First-principles data

Task: estimate the r2SCAN on r2SCAN+rVV10 geometries result for a C atom (bonded to 2 C and O) of intact adsorbed phenol on bare Si(100) p(2×2) surface with tilted dimers (coverage 0.85 per nm²).
Answer: Bader effective charge of carbon in the ground state 0.54 e

Q: What does r2SCAN on r2SCAN+rVV10 geometries give for a C atom (in C3H9O3Ti; bonded to 3 H and O; one of 3 alike) of the adsorbed product of the step O-H* + Ti(OMe)4 → O-Ti(OMe)3* + MeOH on hydroxylated anatase TiO2(001), with 4.7 terminal OH per nm² (coverage 0.78 per nm²) (remark: the real surface's full reconstruction is left out; the product may have lower forms)?
A: The Bader effective charge of carbon in the ground state is 0.52 e, the Bader charge on C in the core-hole state, including the charge of the hole is -0.55 e, the adsorbate Bader electron gain in the core-hole state (overstates charge transfer) is 0.19 and the initial-state ΔBE(C 1s) range across like atoms (max − min) is 0.17 eV.

Q: What does r2SCAN on r2SCAN+rVV10 geometries give for a surface C atom (bonded to 3 H, and to Cl of the adsorbate; 0.4 Å above the adsorbate-free surface's top heavy atom) beside reacted BCl3 (split into BCl2 (on O) and CH3Cl (with CH3 from the slab, with no bond to the surface)) on α-cristobalite SiO2(101) surface with 4.9 OCH3 groups per nm² (coverage 0.61 per nm²) (remark: other products may be lower)?
A: The Bader effective charge of carbon in the ground state is 0.13 e and the Bader charge on C in the core-hole state, including the charge of the hole is -0.88 e.

Task: estimate the r2SCAN on r2SCAN+rVV10 geometries result for a C atom (in C12H10Co2O6; bonded to O, C and 2 Co) of reacted dicobalt hexacarbonyl tert-butylacetylene (rearranged) on bare monoclinic ZrO2(-111) (coverage 0.75 per nm²) (remark: other products may be lower).
Answer: Bader effective charge of carbon in the ground state 0.71 e

Q: What does r2SCAN meta-GGA give for a La–C defect pair (La_Hf–C_O) in monoclinic hafnium(IV) oxide (space group P2_1/c) (charge -1, on the O site with 4 Hf at 2.14 to 2.25 Å, atom: C with 1 O at 1.58 Å, 3 Hf at 2.09 to 2.34 Å and 1 La at 2.45 Å, part of the defect)?
A: The ground-state partial charge on carbon from Bader analysis is -1.04 e.

Q: What does r2SCAN on r2SCAN+rVV10 geometries give for a C atom (in C11H25HfN3; bonded to H, 2 C and Hf; one of 5 alike) of reacted HfCp(NMe2)3 (turned into C11H25HfN3 (with H2 from the slab, on O)) on hydroxyl-terminated beta-Ga2O3 (010) surface carrying 5.8 OH/nm² at terminal sites and 5.8 OH/nm² at bridging sites (coverage 0.73 per nm²) (remark: other products may be lower)?
A: The Bader effective charge of carbon in the ground state is -0.25 e, the Bader charge on C in the core-hole state, including the charge of the hole is -1.29 e, the adsorbate Bader electron gain in the core-hole state (overstates charge transfer) is 0.13 and the initial-state ΔBE(C 1s) range across like atoms (max − min) is 0.44 eV.

Q: What does r2SCAN on r2SCAN+rVV10 geometries give for a C atom (in a molecule with no bond to the surface; bonded to O and W; one of 6 alike) of intact adsorbed W(CO)6 on amorphous InGaZnO4 with 6.9 OH per nm² (coverage 0.86 per nm²) (remark: one small patch, and a learned potential made the glass; the surface is metastable, as it has a lower form)?
A: The Bader effective charge of carbon in the ground state is 0.92 e, the Bader charge on C in the core-hole state, including the charge of the hole is 0.39 e, the adsorbate Bader electron gain in the core-hole state (overstates charge transfer) is 0.05 and the initial-state ΔBE(C 1s) range across like atoms (max − min) is 0.13 eV.

Task: estimate the r2SCAN meta-GGA result for a C–C defect pair (C_N–C_N) in c-boron nitride (charge 0, atom: C with 4 B at 1.56 to 1.73 Å, part of the defect).
Answer: ground-state partial charge on carbon from Bader analysis -1.96 e

Q: What does r2SCAN meta-GGA give for a Ti–Mg defect pair (Ti_Si–Mg_Si) in 4H-carborundum (space group P6_3mc) (4H polytype, charge -2, on the Si site with 4 C at 1.88 to 1.89 Å)?
A: The Q_C (Bader, single atom at r = 1.3 Å from the defect centre) is -2.40 e, the q_Bader(C) averaged over 2 atoms 2.5 Å from the defect center is -2.56 e, the q_Bader(C) averaged over 2 atoms 2.6 Å from the defect center is -2.76 e, the q_Bader(Si) averaged over 2 atoms 2.7 Å from the defect center is 2.75 e, the Q_C (Bader, single atom at r = 3.4 Å from the defect centre) is -2.55 e and the Q_Si (Bader, single atom at r = 3.4 Å from the defect centre) is 2.74 e.

Task: estimate the r2SCAN on r2SCAN+rVV10 geometries result for a C atom (in C5H2F6O2; bonded to O and 2 C, and to O of the surface) of reacted hexafluoroacetylacetone (enol) (turned into C5H3F6O3 (with OH from the slab, on Ge)) on dimerized Ge(100) (2×1) fully covered by OH/H pairs, one per dimer, with the OH groups in line along one side of the row (coverage 0.78 per nm²) (remark: other products may be lower).
Answer: Bader effective charge of carbon in the ground state 1.15 e, Bader charge on C in the core-hole state, including the charge of the hole 0.00 e and adsorbate Bader electron gain in the core-hole state (overstates charge transfer) 0.70

Q: What does r2SCAN on r2SCAN+rVV10 geometries give for a C atom (in C13H17HfO; bonded to 3 H and C; 4.8 Å above the adsorbate-free surface's top heavy atom) of reacted Hf(MeCp)2Me(OMe) (split into C13H17HfO (on Mo and O) and CH3 (on Mo)) on Mo(110), with half a layer of O in threefold hollows (2×1) (coverage 0.55 per nm²) (remark: other products may be lower; the hole is probably overscreened in this small cell; a charge-transfer final state, so the main line may lie higher)?
A: The Bader charge on C in the core-hole state, including the charge of the hole is -1.10 e and the adsorbate Bader electron gain in the core-hole state (overstates charge transfer) is 0.50.

Task: estimate the r2SCAN on r2SCAN+rVV10 geometries result for a C atom (bonded to 3 H and N; one of 2 alike) of intact adsorbed HNMe2 on buckled-dimer Si0.5Ge0.5(100)p(2×2) surface without adsorbates (coverage 0.82 per nm²) (remark: one random arrangement of the alloy).
Answer: Bader effective charge of carbon in the ground state 0.26 e, Bader charge on C in the core-hole state, including the charge of the hole -0.81 e and adsorbate Bader electron gain in the core-hole state (overstates charge transfer) 0.20